{"formula": "NbWAu2", "sg": "Pmmm", "xc": "DFT (PBEsol)", "bulk modulus [GPa]": 231}